Calculated properties

decomposition of adsorbed Si(CH3)(OH) to adsorbed SiCH3 and adsorbed OH on the Ru(0001) surface by optB88-vdW//rev-vdW-DF2 (remark: not checked against measurements) => reaction energy at infinite separation of the adsorbed species 0.23 eV
Langmuir–Hinshelwood step Al(CH3)3* + MoO2I2* → Al(CH3)3I* + MoO2I* on Mo(321) by rev-vdW-DF2 (remark: this method puts whole depositions too far uphill) => reaction energy at infinite separation of the adsorbed species 1.32 eV